Simulation summary

formula & system & method & ECN(N) & mean bond length of nitrogen atoms [angstrom] \\
\hline
cubic rocksalt (B1) AlN with zinc and hafnium substituting 25% and 25% of the cations, respectively & σ = 0, single SQS configuration, Al$_{24}$Zn$_{12}$Hf$_{12}$N$_{48}$ & r²SCAN+rVV10 & 5.6 & 2.111 \\
Al$_{0.75}$Sc$_{0.25}$N in the flat-layer P6_3/mmc-type hexagonal structure (planarity imposed), 2.08% of cation sites occupied by Gd & σ = 0, single SQS configuration, Al$_{35}$Sc$_{12}$GdN$_{48}$ & r²SCAN+rVV10 & 4.5 & 2.002 \\
layered hexagonal AlN co-doped with 4.17 cat% Zn and 4.17 cat% Zr, held flat & σ = 0, single SQS configuration, Al$_{44}$Zn$_{2}$Zr$_{2}$N$_{48}$ & r²SCAN+rVV10 & 4.6 & 1.956 \\
cubic rocksalt (B1) AlN with zinc and titanium substituting 4.17% and 4.17% of the cations, respectively & σ = 0, single SQS configuration, Al$_{44}$Zn$_{2}$Ti$_{2}$N$_{48}$ & r²SCAN+rVV10 & 5.9 & 2.027 \\
Ga$_{0.75}$Sc$_{0.25}$N in the flat-layer P6_3/mmc-type hexagonal structure (planarity imposed), 16.7% of cation sites occupied by Lu & σ = 0, single SQS configuration, Ga$_{28}$Sc$_{12}$Lu$_{8}$N$_{48}$ & r²SCAN+rVV10 & 4.1 & 2.065 \\
yttrium-doped wurtzite Al$_{0.83}$Sc$_{0.17}$N (2.08% of cation sites) & σ = 0, single SQS configuration, Al$_{39}$Sc$_{8}$YN$_{48}$ & r²SCAN+rVV10 & 3.8 & 1.920 \\
wurtzite AlN with Zn on 25% of the cation sites and Zr on 25% of the cation sites & stress-free, one quasi-random Al24Zn12Zr12N48 cell & r²SCAN+rVV10 & 3.8 & 1.966 \\
wz-Al$_{0.75}$Sc$_{0.25}$N with Ge and compensating vacancies on 12.5% and 4.17% of the cation lattice sites, respectively & σ = 0, single SQS configuration, Al$_{28}$Sc$_{12}$Ge$_{6}$N$_{48}$ & r²SCAN+rVV10 & 3.6 & 1.919 \\
Al$_{0.67}$Sc$_{0.33}$N in the flat-layer P6_3/mmc-type hexagonal structure (planarity imposed), 4.17% of cation sites occupied by In & σ = 0, single SQS configuration, Al$_{30}$Sc$_{16}$In$_{2}$N$_{48}$ & r²SCAN+rVV10 & 4.5 & 2.023 \\
layered hexagonal GaN co-doped with 16.7 cat% Ca and 16.7 cat% Hf, held flat & σ = 0, single SQS configuration, Ga$_{32}$Ca$_{8}$Hf$_{8}$N$_{48}$ & r²SCAN+rVV10 & 3.8 & 2.038 \\
wurtzite AlN with Mg on 12.5% of the cation sites and Ge on 12.5% of the cation sites & stress-free, one quasi-random Al36Mg6Ge6N48 cell & r²SCAN+rVV10 & 3.9 & 1.898 \\
sphalerite-type AlN with Mg and Zr occupying 12.5% and 12.5% of the cation sublattice, respectively & σ = 0, single SQS configuration, Al$_{36}$Mg$_{6}$Zr$_{6}$N$_{48}$ & r²SCAN+rVV10 & 3.9 & 1.931 \\